Simulation summary

1. PtReNb<sub>2</sub>B<sub>5</sub> [P-3m1]: r²SCAN density 11.20 g/cm³, energy above competing phases 178 meV/atom, cohesive energy 6.82 eV/atom, states at Fermi level 0.39 per eV per atom
2. YGe<sub>3</sub>(150) surface [Cmcm]: LDA surface energy 1.12 J/m2
3. RhScO<sub>3</sub> [R32]: r²SCAN volume 11.1 Å³/atom
4. AlZn<sub>2</sub>CuSe<sub>4</sub> [I-42m]: r²SCAN density 5.03 g/cm³, energy above competing phases 0 meV/atom, cohesive energy 3.37 eV/atom
5. K<sub>3</sub>Yb<sub>2</sub>P<sub>3</sub>O<sub>12</sub> [Ia-3d]: r²SCAN formation energy -2.77 eV/atom
6. Al<sub>2</sub>MgSe<sub>4</sub> [R-3m]: optB86b-vdW volume 24.2 Å³/atom
7. chalcopyrite AgAlS2 [I-42d], (110) surface, slab: large: the study of adsorption in HSE06 (starting from r2SCAN's structures) adsorption energy of CO by HSE06 -0.46 eV
8. Fe<sub>3</sub>Ge<sub>4</sub>As<sub>3</sub> [Im-3m]: r²SCAN formation energy 0.09 eV/atom